tetragonal AgIn5 (I4/mcm) was studied in r²SCAN (remark: doubtful), where its DOS within ~0.4 eV of EF equals 0.355 states/eV per atom.
tetragonal Fe2AgGa3 (P4/mmm) (AFM stacking of FM (100) layers) was studied in PBEsol, where its DOS within ~0.4 eV of EF equals 0.846 states/eV per atom, its maximum local spin moment equals 0.491 μB and its ΔE relative to the FM-initialized calculation equals 6.09 meV per Fe atom.